Computed values

Ta2TiC2Si (No. 107)
functional: GGA-PBEsol
volumetric mass density: 9.553 g/cm3
mean nearest-neighbour distance: 2.221 angstrom
a-axis lattice constant: 3.009 angstrom
length of lattice vector c: 17.74 angstrom
mean distance between the titanium site and the 5 closest atoms: 2.145 angstrom

WC-type MoN (P-6m2)
functional: GGA-PBEsol
volumetric mass density: 9.243 g/cm3
mean nearest-neighbour distance: 2.165 angstrom
a-axis lattice constant: 2.843 angstrom
length of lattice vector c: 2.823 angstrom
mean distance between the nitrogen site and the 6 closest atoms: 2.165 angstrom
expt.: a = 2.87, c = 2.81 Å (Bh); MoN (hexagonal): density 9.2 g/cm³ (298 K)